DFT results

formula; space group; case; theory; result
orthorhombic P2TeO8; #58; +1.5% (001) biaxial strain; PET-OMAD-S (machine-learned potential); volume per atom 13.1 Å³ per atom
Ni2CuAl3; P4mm; +2.4% uniaxial strain along [001], other dimensions held; LAK; D(E) averaged from about 0.2 eV below to about 0.2 eV above E_F 0.347 states/eV per atom
MgCdSSe; P3m1; +2.4% uniaxial strain along [11-20]; DFT (PBEsol); ⟨ε_⊥⟩ -0.902 %
monoclinic FeCoB2; #11; -; DFT (PBEsol); magnetic moment 0.25 μ_B/atom